Simulation summary

Task: estimate the ωB97M-V/SMD//B3LYP-D4 result for the transition state in the aqueous cleavage of the Si-F bond of Si(SiH3)3-F (a cluster model of silicon after a halogen's etch) by acid hydrolysis with H3O⁺ (6 further explicit waters, etchant at 1 mol/L, direct path with no adduct; at this point: Si-O forms, Si-F breaks and 2 H transfers).
Answer: Si-F Wiberg bond order (bond to the leaving group) 0.27, IAO net charge q(Si) of the central atom 0.51 e, IAO charge on the leaving F -0.64 e and Si-O Wiberg bond order (forming bond) 0.48

Q: What does r²SCAN give for Hf0.5Zr0.5O2 (monoclinic, P21/c) with anion-site fractions of 3.12% N and 3.12% F (stress-free, one quasi-random Hf16Zr16O60N2F2 cell)?
A: The mean static k value at fixed strain is 18.5, the smallest eigenvalue of the static εr tensor at zero strain change is 15.7, the intermediate principal low-frequency dielectric constant at constant strain, ionic plus electronic is 19.5 and the maximum principal static dielectric constant, strain-clamped is 20.4.